Computed values

MACE-MPA-0 (machine-learned potential) gives Mg2CdZnO4 (Pm) (biaxially strained by -0.8% in the (001) plane) an energy relative to the unstrained structure of 0.757 meV/atom and a mean in-plane stress (negative in compression) of -1.145 GPa. PET-OMAD-S (machine-learned potential) gives NaLiSn4As4 (P2/m) (biaxially strained by -0.8% in the (001) plane) an energy relative to the unstrained structure of 0.967 meV/atom and a mean in-plane stress (negative in compression) of -0.841 GPa. PBE gives 2H-GaSb (ε_[0001] = -1%, uniaxial) an energy relative to the unstrained structure of 0.952 meV/atom and a uniaxial stress σ (positive in tension) of -0.902 GPa. PBE predicts that Co5AgCu2 (Pm) (+1.6% biaxial strain in the (100) plane, other dimensions held) (remark: doubtful) has an energy relative to the unstrained structure of 6.599 meV/atom. EAM (force field) predicts that Ta4NiAl11 (C222) (-2% biaxial strain in the (001) plane) (remark: doubtful: it relaxed to a cell whose proportions differ from the given one's by over 8%) has an energy relative to the unstrained structure of 7.433 meV/atom and a mean in-plane stress (negative in compression) of -3.445 GPa. PET-MAD-S 1.6 (machine-learned potential) predicts that ordered W0.5Mo0.5Si2 (C2/m) (ε_[001] = -1.5%, uniaxial) has an energy relative to the unstrained structure of 2.899 meV/atom and a uniaxial stress σ (positive in tension) of -4.888 GPa. SevenNet-0 (machine-learned potential) gives K2TaSbO6 (P4/mmm) (ε = +3% along [110], all other strain components zero) an energy relative to the unstrained structure of 10.87 meV/atom and a uniaxial stress σ (positive in tension) of 8.579 GPa. PET-OMAD-S (machine-learned potential) gives MoGaAs (I4mm) ((110)-plane biaxial strain: +1.6%, cell clamped out of plane) an energy relative to the unstrained structure of 8.997 meV/atom and a mean in-plane stress (negative in compression) of 5.788 GPa. PBE gives CaMg2As2 (P-3m1) (biaxially strained by -0.8% in the (0001) plane) an energy relative to the unstrained structure of 1.184 meV/atom and a mean in-plane stress (negative in compression) of -0.989 GPa. PET-MAD-S 1.6 (machine-learned potential) gives matlockite-type SrFCl (P4/nmm) ((001)-plane biaxial strain: +2.4%, cell clamped out of plane) an energy relative to the unstrained structure of 8.310 meV/atom and a mean in-plane stress (negative in compression) of 2.639 GPa. revPBE gives Al2NP (R3m) (biaxially strained by -1.5% in the (0001) plane) an energy relative to the unstrained structure of 4.910 meV/atom and a mean in-plane stress (negative in compression) of -3.266 GPa. PET-OMat-S (machine-learned potential) predicts that luzonite-type In0.75Ga0.25As (P-43m) ((001)-plane biaxial strain: +3%, cell clamped out of plane) has an energy relative to the unstrained structure of 16.65 meV/atom and a mean in-plane stress (negative in compression) of 2.943 GPa. GFN1-xTB (tight binding) predicts that Bi5SbTe6 (P3m1) (biaxially strained by +1.5% in the (0001) plane) has an energy relative to the unstrained structure of 2.484 meV/atom and a mean in-plane stress (negative in compression) of 0.857 GPa. PET-OMat-S (machine-learned potential) gives NaCl-type NdS (biaxially strained by -1% in the (001) plane) an energy relative to the unstrained structure of 3.385 meV/atom and a mean in-plane stress (negative in compression) of -2.348 GPa. MACE-MPA-0 (machine-learned potential) gives ordered Ga0.5Al0.5 (C2/m) (biaxially strained by +1% in the (001) plane) an energy relative to the unstrained structure of 0.747 meV/atom and a mean in-plane stress (negative in compression) of 0.683 GPa. GFN1-xTB (tight binding) gives In3AlGa2P6 (P31m) (biaxially strained by -1% in the (0001) plane) an energy relative to the unstrained structure of 2.196 meV/atom and a mean in-plane stress (negative in compression) of -1.476 GPa.